Calculated properties

At the HSE06 + transition-state theory with a kT/h prefactor level, Si dangling bond back-bonded to two N and one O near the Si₄O₅N₂/Si(001) interface (1.9 Å into the amorphous Si4O5N2 from interface 1, total charge 0, reaction: Si• + H2O → Si-OH + H) (remark: one path at one site in one model; an end point may not be fully relaxed; more than one step, with one saddle converged; not checked against measurements) shows a log10 of the zero-point-corrected reverse rate per second (at 125 °C) of 3.6 and a log10 of the zero-point-corrected reverse rate per second (at 400 °C) of 7.7.